{"compound": "cubic HfAl₂ intermetallic", "space_group": "Fd-3m", "method": "r²SCAN", "density of states N(E) averaged over approximately EF ± 0.4 eV [states/eV per atom]": 0.334}
{"compound": "orthorhombic TaNbMo₂Al₁₂ intermetallic", "space_group": "Pmmm", "system": "neutral Al vacancy defect (Vac_Al) (site 3 of 6), 32-atom supercell", "method": "r²SCAN", "density of states N(E) averaged over approximately EF ± 0.4 eV [states/eV per atom]": 0.243}
{"compound": "cubic Hf₄Co₇Ge₆ (hafnium cobalt germanide)", "space_group": "Im-3m", "system": "neutral Hf vacancy defect (Vac_Hf), 34-atom supercell", "method": "LAK", "density of states N(E) averaged over approximately EF ± 0.4 eV [states/eV per atom]": 0.381}
{"compound": "monoclinic TaS₃", "space_group": "P2₁/m", "system": "Se dopant on a S site (Se_S) (site 6 of 9), 1 out of 36", "method": "r²SCAN", "density of states N(E) averaged over approximately EF ± 0.4 eV [states/eV per atom]": 0.116}
{"compound": "hexagonal IrRhPt₆ intermetallic", "space_group": "P-6m2", "method": "PBEsol", "density of states N(E) averaged over approximately EF ± 0.4 eV [states/eV per atom]": 1.625}
{"compound": "HfWS2Se2", "space_group": "P3m1", "system": "neutral Se vacancy (next to 3 W), 24-atom cell", "method": "r²SCAN+rVV10", "density of states N(E) averaged over approximately EF ± 0.4 eV [states/eV per atom]": 0.238}
{"compound": "tetragonal ordered Hf₀.₅Ti₀.₅N", "space_group": "P4/mmm", "system": "Zr dopant on a Ti site (Zr_Ti), dopant: Zr, 12.5%", "method": "PBEsol", "density of states N(E) averaged over approximately EF ± 0.4 eV [states/eV per atom]": 0.373}
{"compound": "lautite (CuAsS)", "system": "neutral As vacancy defect (Vac_As), 24-atom supercell", "method": "LDA", "density of states N(E) averaged over approximately EF ± 0.4 eV [states/eV per atom]": 0.302}
{"compound": "orthorhombic TaWGe₂Si₂", "space_group": "Amm2", "method": "PBE", "density of states N(E) averaged over approximately EF ± 0.4 eV [states/eV per atom]": 0.268}
{"compound": "C15 HfZn2", "space_group": "Fd-3m", "system": "neutral B interstitial, 24-atom cell", "method": "PBEsol", "density of states N(E) averaged over approximately EF ± 0.4 eV [states/eV per atom]": 0.736}
{"compound": "Si2CGe", "space_group": "Pmn21", "system": "Al substituting for Si (3-fold site), 25% Al", "method": "r²SCAN+rVV10", "remark": "doubtful", "density of states N(E) averaged over approximately EF ± 0.4 eV [states/eV per atom]": 0.071}
{"compound": "rhombohedral LiMg₂Pt intermetallic", "space_group": "R-3m", "system": "neutral Mg-on-Li antisite defect (Mg_Li), 32-atom supercell at +2% (111) epitaxial strain", "method": "LDA (VWN)", "density of states N(E) averaged over approximately EF ± 0.4 eV [states/eV per atom]": 0.358}
{"compound": "orthorhombic ordered W₀.₆Mo₀.₄Si₂", "space_group": "Fmmm", "method": "PBEsol", "density of states N(E) averaged over approximately EF ± 0.4 eV [states/eV per atom]": 0.123}
{"compound": "trigonal WHfSTe₃", "space_group": "P3m1", "system": "In dopant on a Hf site (In_Hf), 1 out of 4", "method": "optB88-vdW", "density of states N(E) averaged over approximately EF ± 0.4 eV [states/eV per atom]": 0.335}
{"compound": "orthorhombic Ni₃AgAl₄ intermetallic", "space_group": "Cmmm", "method": "r²SCAN", "density of states N(E) averaged over approximately EF ± 0.4 eV [states/eV per atom]": 0.313}
{"compound": "IrCu5Al6", "space_group": "Pmmm", "system": "neutral Cu vacancy (next to 8 Al, 5 Cu and 1 Ir), 24-atom cell", "method": "LDA", "density of states N(E) averaged over approximately EF ± 0.4 eV [states/eV per atom]": 0.250}